Simulation summary

monoclinic zirconium(IV) oxide in P21/c, (V_O–Nb_Zr) defect complex, charge -1, spin 1, on the O site with 4 Zr at a mean 2.21 Å, about C1 symmetry, nucleus: Zr with 6 O at 2.08 to 2.20 Å, 3.31 Å from the atom with the most spin | PBEsol on HSE06 geometries (remark: not checked against measurements) | e²qQ/h (⁹¹Zr) -39.8 MHz
HfZrO4 in Pc, Al on Zr's site next to Sc on Hf's site, polar orthorhombic phase, Hf and Zr in alternate (001) planes, charge -1, spin 1/2, about C1 symmetry, nucleus: Zr with 7 O at 2.01 to 2.41 Å, 2.41 Å from the atom with the most spin | hybrid DFT (HSE06) (remark: this charge is never the stable one) | e²qQ/h (⁹¹Zr) -35.9 MHz | quadrupole asymmetry parameter 0.73 | integrated spin magnetization in the atom's Voronoi volume -0.010 electrons | s-orbital spin population in the atom's PAW sphere -0.002 electrons | integrated d spin density inside the atomic PAW sphere -0.007 electrons